Within revTPSS, intermetallic W2RuNi (space group P4/mmm, tetragonal) is found to have a heat of formation of 0.00 eV/atom.